- Sn₂OF₂ in C2/m, -0.5% (001) biaxial strain: r2SCAN+rVV10 (remark: doubtful: the k-points may have missed a band edge, or a crossing of bands) calculated electronic band gap 2.63 eV
- PdPtCo₂O₄ in C2/m, uniaxially strained by +1% along [001]: PET-OMat-S (machine-learned potential) ΔE vs. the undeformed cell 0.781 meV atom⁻¹, uniaxial stress (+ tensile, − compressive) 2.342 GPa